crystal  symmetry  system  theory  remark  result
Al2 B1 Ir6  Fm-3m  -  PBEsol  without LO-TO splitting  highest-frequency Γ mode without LO–TO splitting 758 cm⁻¹
Co1 Ni1 Pt1 Si3  R3m  -  PBEsol  -  calculated bandgap energy 0.00 eV
HfNb2Si2  P4/mbm  (101) surface, 10.8 Å film  HSE06  -  calculated bandgap energy 0.00 eV
Au1 Pt6 Rh1  P4/mmm  neutral platinum on the gold site (Pt_{Au}), 32-atom cell, from the pure elements  PBEsol  -  ΔE_f -0.25 eV
N2 Si1 Sn1 Ti4  P-6m2  neutral tin on the titanium site (Sn_{Ti}) (site 2 of 2), 32-atom cell, from the pure elements  PBEsol  -  ΔE_f 5.41 eV
Ge2 Hf3 Ni1  Pnma  -  HSE06  doubtful: it includes the strain energy of another functional's geometry  ΔE_f -0.73 eV atom⁻¹
chalcopyrite CuBSe2(110) slab  -  5.6 Å film  HSE06  -  average nearest-neighbor distance 2.084 Å; film thickness measured between the outermost atomic centers 4.611 Å; smallest interatomic separation 1.916 Å
Ca2 Ir3 V1  P6_3/mmc  neutral vacancy on the calcium sublattice (v_{Ca}), 36-atom cell, from the pure elements  r²SCAN  -  ΔE_f 2.65 eV
Ru2GeSi  Fm-3m  (110) surface, 6.3 Å film  HSE06  -  density of states within about 0.2 eV of the Fermi energy 0.400 states/eV per atom
Pd1 Te4 V1  -  substitutional bismuth on the vanadium site (Bi_{V}) in a sheet, 1 in 6  LDA  -  density of states within about 0.4 eV of the Fermi energy 0.500 states/eV per atom; near-E_F spin polarization 1.07 %; net spin magnetic moment per cell 0.100 μB; maximum local spin moment 0.048 μB
ZrMoO4  Cmmm  (100) surface, 6.7 Å film  PBEsol  -  density of states within about 0.2 eV of the Fermi energy 0.363 states/eV per atom; near-E_F spin polarization 77.66 %; maximum local spin moment 1.076 μB
Co1 Mo1 Ni2  I4/mmm  neutral hydrogen interstitial (H_{i}), 36-atom cell  r²SCAN  -  largest displacement of a host atom 0.048 Å